Within DFT-HSE06, a Sr dopant on a Ca site (Sr_Ca) in davemaoite (calcium metasilicate) (Pm-3m) (25% Sr) is found to have an a-axis length of 3.588 angstrom, an average bond length at the dopant site (12 nearest neighbors) of 2.556 angstrom and a relative change in volume per atom of 1.754 %.
Within r²SCAN+rVV10, the (10-10) surface of RhKSe2 (P-3m1) (9.9 Å film) is found to have a valence band maximum below the vacuum level of 4.23 eV.
Within GAM, K2Li2ThS4 (C2/m) (remark: doubtful) is found to have an electron effective mass of 3.87 m0.
InIr2Ca2 (P4/mbm) was studied in PET-OMAD-S (machine-learned potential), where its lowest q = 0 optical phonon frequency ν_opt (minus sign if imaginary) equals 44.27 cm⁻¹.
Within DFT-r2SCAN, a neutral Ti vacancy (V_Ti) in ZrTi2CrN4 (I4/mmm) (32-atom cell) is found to have a mean outward NN displacement Δr around the defect of 0.126 angstrom and a max. displacement of host atoms of 0.194 angstrom.
Within DFT-HSE06, a (001) slab of Ni3Rh2 (about 13 Å thick ({110} on the underlying cubic axes), with Co for the outermost Ni) is found to have a net magnetic moment μ of 1.19 Bohr magnetons per atom.
Ti5W3Si8 (Pmm2) was studied in optB88-vdW, where its electronic DOS in a window of about ±0.4 eV centered on the Fermi energy equals 0.578 states/eV per atom.
The (1 0 0) surface of CuPdAsO (P4/nmm) (5.8 Å film) was studied in DFT (LDA), where its electronic DOS in a window of about ±0.2 eV centered on the Fermi energy equals 0.769 states/eV per atom.
A neutral Al vacancy (next to 6 Al and 6 Cu) in Ag2Cu2Al3 (R3m) (28-atom cell, from the pure elements) was studied in MS-PBEl (remark: doubtful: it includes the strain energy of another functional's geometry), where its formation energy equals 1.61 eV.
Sn3AlZn4Ca2 (C222) was studied in MACE-MPA-0 (machine-learned potential), where its atomic volume equals 22.7 Å3/atom.
Zn7HgS4Te4 (P3m1) was studied in DFT-PBEsol, where its calculated highest occupied to lowest unoccupied eigenvalue gap equals 0.000 eV.
The (1 1 0) surface of Ga3PAs2 (C2221) (15.9 Å film) was studied in r²SCAN+SOC (remark: doubtful: it includes the strain energy of another functional's geometry), where its surface energy σ equals 1.18 J m-2.
Within HSE03, a neutral Al vacancy (V_Al) in Al2Sc6CN (Fm-3m) (40-atom cell) is found to have an electronic DOS in a window of about ±0.4 eV centered on the Fermi energy of 0.506 states/eV per atom.
Within DFT-HSE06, Ba3In2As2P2 (Cm) is found to have an atomic volume of 31.0 Å3/atom.
A neutral Sn vacancy (V_Sn) (5-fold site) in Sn3InAg4Ba2 (P-4m2) (30-atom cell) was studied in HSEsol, where its electronic DOS in a window of about ±0.4 eV centered on the Fermi energy equals 0.440 states/eV per atom.
Te substituting for Se (next to 2 Ba, 1 Ca and 3 Sr) in BaSr2CaSe4 (P2/m) (1 in 16) was studied in PET-OMat-S (machine-learned potential), where its substitution energy E_sub equals 0.82 eV.
A Mo dopant on a Ta site (Mo_Ta) in BiTaNa2O6 (R3) (14.3% Mo) was studied in DFT-HSE06, where its calculated widest DOS gap near the Fermi level EF equals 2.514 eV and its calculated highest occupied to lowest unoccupied eigenvalue gap equals 0.000 eV.
The (0 0 1) surface of ZnNi8Si2 (Immm) (5.3 Å film) was studied in DFT-HSE06, where its net magnetic moment μ equals 0.32 Bohr magnetons per atom.
A (11-20) film of BaPdAs (about 9 Å thick, with Ni for the outermost Pd) was studied in DFT-PBEsol, where its electronic DOS in a window of about ±0.2 eV centered on the Fermi energy equals 0.951 states/eV per atom.
The (010) surface of SrAgBiSe3 (P21/m) (8.4 Å film) was studied in HISS+SOC, where its calculated Eg^dir equals 1.850 eV.
Within PET-MAD-S 1.6+D3(BJ) (machine-learned potential), the (100) surface of BaS3 (Aea2) (10.3 Å film) is found to have a surface energy σ of 0.39 J m-2.
VMn2S4 (C2/m) was studied in DFT-PBEsol, where its net magnetic moment μ equals 0.73 Bohr magnetons per atom.
A neutral Zn vacancy (V_Zn) (site 1 of 3) in Zn11Ca (I41/amd) (24-atom cell, Ca-rich) was studied in OFR2 (remark: doubtful: it includes the strain energy of another functional's geometry), where its formation energy equals 0.47 eV.
P2WO8 (C2/m) was studied in rVV10, where its calculated widest DOS gap near the Fermi level EF equals 2.076 eV and its calculated highest occupied to lowest unoccupied eigenvalue gap equals 2.076 eV.